DFT results

VFe (Pm3̄m), (110) slab, 4.0 Å film by DFT-PBEsol => surface energy 2.60 J/m²
BaPtSi₃ (I4mm), calcium-on-barium substitution (Ca_Ba), 1 in 5 by DFT-PBEsol => density of states within about 0.4 eV of the Fermi level 0.315 states/eV per atom
beta-Sn (I41/amd), (110) surface, 4.2 Å film by DFT (LDA) => surface energy 0.62 J/m²; vs observed: Sn (I41/amd): mean surface energy = 0.68 J/m² (polycrystal)
Ti3NiO6 (R3), Co substituting for Ti (site 3 of 3), 1 in 12 by DFT-PBE => lattice constant a 5.078 Å, lattice constant c 13.97 Å, mean distance from the doped site to its 6 nearest neighbours 2.114 Å, change in volume per atom -0.322 %
Al₂Ga₂As₃Sb (Pmm2) by DFT-r2SCAN => energy of mixing from Al4As3Sb and Ga4As3Sb in the Pmm2 structure 3.523 meV/atom
InBPAs (P3m1), (112̄0) slab, 5.6 Å film by DFT-PBEsol => work function 4.96 eV
RuPd4AlI2 (I4/mmm), neutral Ru vacancy, 32-atom cell, from the pure elements by DFT-PBE (remark: doubtful: it includes the strain energy of another functional's geometry) => formation energy 0.39 eV
AgCuAl3 (P3m1), (11-20) surface, 8.4 Å film by DFT-PBEsol => mean distance to the nearest neighbour 2.524 Å, distance between the film's outermost nuclei 6.709 Å, shortest distance between two atoms 2.445 Å
A15 Nb₃Pb, antimony-on-lead substitution (Sb_Pb), 1 in 8 by DFT-r2SCAN => density of states within about 0.4 eV of the Fermi level 1.052 states/eV per atom
Cd₃SeTe₂ (Imm2), (010) slab, 20.6 Å film by DFT-PBE => ionization energy 5.33 eV
rutile HfO2 (P42/mnm), (001) surface, 11.2 Å film by DFT-r2SCAN => ionization energy 5.72 eV
Ti2RuCu (P4/mmm), (110) surface, 4.3 Å film by rev-vdW-DF2 => density of states within about 0.2 eV of the Fermi level 1.083 states/eV per atom
Ti₂CSi (Pmn2₁) by r²SCAN+rVV10 => density of states within about 0.2 eV of the Fermi level 0.365 states/eV per atom
Ge₂SeTe (Cm), (010) slab, 4.0 Å film by DFT-PBEsol => surface energy 0.28 J/m²
InGaTe₂ (R3̄m), (112̄0) slab, 4.2 Å film by MS2 => ionization energy 5.21 eV
Ni2GeSi (Pmc21), (010) surface, 11.5 Å film by DFT-PBEsol (remark: doubtful: it includes the strain energy of another functional's geometry) => surface energy 2.22 J/m²